The complex formed by Si-site Ge and a Si vacancy defect in α-quartz SiO2 (P3_221) (charge state 0) was studied in r²SCAN, where its Bader charge on a single O atom at 3.1 Å from the defect centre equals -1.47 e, its Bader charge on a single O atom at 3.3 Å from the defect centre equals -1.63 e, its Bader charge on a single O atom at 3.6 Å from the defect centre equals -1.62 e, its Bader charge on a single Si atom at 3.7 Å from the defect centre equals 3.24 e, its Bader charge on a single O atom at 3.7 Å from the defect centre equals -1.63 e and its Bader charge on a single Si atom at 3.8 Å from the defect centre equals 3.24 e.
Within r²SCAN, Hf-site Be in baddeleyite-type HfO2 (charge state -2) is found to have a Bader charge on a single O atom at 1.7 Å from the defect centre of -1.44 e, an average partial charge from Bader analysis of 2 oxygen atoms 1.8 Å away from the defect center of -1.42 e, a Bader charge on a single O atom at 2.6 Å from the defect centre of -1.31 e, an average partial charge from Bader analysis of 3 oxygen atoms 2.7 Å away from the defect center of -1.29 e, a Bader charge on a single Hf atom at 3.0 Å from the defect centre of 2.62 e and an average partial charge from Bader analysis of 2 hafnium atoms 3.3 Å away from the defect center of 2.65 e.